{"formula": "rhombohedral In3Al2P4Sb", "sg": "R3m", "case": "+4.5% biaxial strain in the (0001) plane", "xc": "r2SCAN meta-GGA", "lattice parameter a [Å]": 4.317, "cell parameter along the c axis [Å]": 50.03, "ρ [g/cm³]": 3.974, "mean nearest-neighbour distance [Å]": 2.532, "shortest bond length from Sb to its first coordination sphere [Å]": 2.650, "maximum first-shell bond length around antimony [Å]": 2.743}
{"formula": "monoclinic Sn2O3", "sg": "C2/m", "case": "-2% biaxial strain in the (001) plane", "xc": "r2SCAN+D3(BJ)", "lattice parameter a [Å]": 14.28, "b-axis lattice constant [Å]": 3.150, "cell parameter along the c axis [Å]": 7.835, "ρ [g/cm³]": 6.220, "mean nearest-neighbour distance [Å]": 2.064, "shortest bond length from O to its first coordination sphere [Å]": 2.037}
{"formula": "monoclinic GeO2", "sg": "C2/m", "xc": "r2SCAN meta-GGA", "lattice parameter a [Å]": 13.65, "b-axis lattice constant [Å]": 2.869, "cell parameter along the c axis [Å]": 4.494, "ρ [g/cm³]": 5.929, "mean nearest-neighbour distance [Å]": 1.886, "β angle of the conventional unit cell [deg]": 92.56, "experiment": "GeO2 (phase not stated): density 4.25 g/cm³"}
{"formula": "Ga2SnI6", "sg": "R3", "xc": "HSE06+D3", "lattice parameter a [Å]": 7.469, "cell parameter along the c axis [Å]": 23.97, "ρ [g/cm³]": 4.386, "mean nearest-neighbour distance [Å]": 2.634, "avg. distance from Ga to its 4 NNs [Å]": 2.560}
{"formula": "trigonal Ga3Al3P2Sb4", "sg": "P3m1", "xc": "r2SCAN meta-GGA", "lattice parameter a [Å]": 4.178, "cell parameter along the c axis [Å]": 20.72, "ρ [g/cm³]": 4.448, "mean nearest-neighbour distance [Å]": 2.514, "shortest bond length from Al to its first coordination sphere [Å]": 2.385, "maximum first-shell bond length around aluminum [Å]": 2.676}
{"formula": "triclinic HgGaAlS3Se", "sg": "P1", "case": "-1% biaxial strain in the (010) plane", "xc": "r2SCAN meta-GGA", "lattice parameter a [Å]": 5.566, "b-axis lattice constant [Å]": 5.726, "cell parameter along the c axis [Å]": 6.413, "ρ [g/cm³]": 4.799, "mean nearest-neighbour distance [Å]": 2.324, "shortest bond length from Hg to its first coordination sphere [Å]": 2.559}
{"formula": "PbSnS2", "sg": "Amm2", "xc": "r2SCAN+rVV10", "lattice parameter a [Å]": 4.146, "b-axis lattice constant [Å]": 4.101, "cell parameter along the c axis [Å]": 11.64, "ρ [g/cm³]": 6.546, "mean nearest-neighbour distance [Å]": 2.636, "experiment": "PbSnS2 (teallite, Pnma): density 6.36 g/cm³"}
{"formula": "monoclinic Ba2BiNbO6", "sg": "C2/m", "case": "+0.8% uniaxial strain along [001]", "xc": "r2SCAN meta-GGA", "lattice parameter a [Å]": 10.48, "b-axis lattice constant [Å]": 6.023, "cell parameter along the c axis [Å]": 6.160, "ρ [g/cm³]": 7.063, "mean nearest-neighbour distance [Å]": 2.176, "shortest bond length from Ba to its first coordination sphere [Å]": 2.712}
{"formula": "trigonal SiGe4C", "sg": "P3m1", "case": "+1.5% uniaxial strain along [1-100]", "xc": "r2SCAN meta-GGA", "lattice parameter a [Å]": 3.787, "cell parameter along the c axis [Å]": 9.216, "ρ [g/cm³]": 4.844, "mean nearest-neighbour distance [Å]": 2.209, "shortest bond length from C to its first coordination sphere [Å]": 1.987, "maximum first-shell bond length around carbon [Å]": 2.286}
{"formula": "rhombohedral BeZnS2", "sg": "R3m", "case": "-0.8% biaxial strain in the (0001) plane", "xc": "r2SCAN meta-GGA", "lattice parameter a [Å]": 3.601, "cell parameter along the c axis [Å]": 17.94, "ρ [g/cm³]": 3.425, "mean nearest-neighbour distance [Å]": 2.158, "shortest bond length from Zn to its first coordination sphere [Å]": 2.273, "maximum first-shell bond length around zinc [Å]": 2.314}
{"formula": "tetragonal Cd3HgTl4Cl4", "sg": "I-42m", "case": "+2.4% biaxial strain in the (001) plane", "xc": "r2SCAN meta-GGA", "lattice parameter a [Å]": 6.314, "cell parameter along the c axis [Å]": 18.38, "ρ [g/cm³]": 6.786, "mean nearest-neighbour distance [Å]": 3.049, "shortest bond length from Hg to its first coordination sphere [Å]": 3.157, "maximum first-shell bond length around mercury [Å]": 3.157}
{"formula": "BaSi2", "sg": "P4332", "case": "-1% biaxial strain in the (111) plane", "xc": "HSE06 hybrid DFT", "lattice parameter a [Å]": 6.681, "ρ [g/cm³]": 4.310, "mean nearest-neighbour distance [Å]": 2.732, "shortest bond length from Si to its first coordination sphere [Å]": 2.424, "maximum first-shell bond length around silicon [Å]": 2.442, "perpendicular strain ε⊥ along the (111) normal [%]": 0.411, "experiment": "unstrained BaSi2 (SrSi2 type, P4332): a = 6.715 Å; unstrained BaSi2 (orthorhombic BaSi2 type, Pnma): density 3.68 g/cm³"}
{"formula": "tetragonal CsInTe2", "sg": "I-4m2", "xc": "HSE06 hybrid DFT", "lattice parameter a [Å]": 4.485, "cell parameter along the c axis [Å]": 16.21, "ρ [g/cm³]": 5.122, "mean nearest-neighbour distance [Å]": 3.101}
{"formula": "tetragonal Sr2CoAuN", "sg": "P4/mmm", "xc": "r2SCAN meta-GGA", "lattice parameter a [Å]": 5.398, "cell parameter along the c axis [Å]": 3.525, "ρ [g/cm³]": 7.196, "mean nearest-neighbour distance [Å]": 2.429}
{"formula": "tetragonal Sr2AlBiO6", "sg": "I4/m", "xc": "HSE06 hybrid DFT", "lattice parameter a [Å]": 5.566, "cell parameter along the c axis [Å]": 8.040, "ρ [g/cm³]": 6.764, "mean nearest-neighbour distance [Å]": 2.075}
{"formula": "rhombohedral HfTeH2", "sg": "R3m", "xc": "HSE06 hybrid DFT", "lattice parameter a [Å]": 3.577, "cell parameter along the c axis [Å]": 14.87, "ρ [g/cm³]": 9.319, "mean nearest-neighbour distance [Å]": 2.244}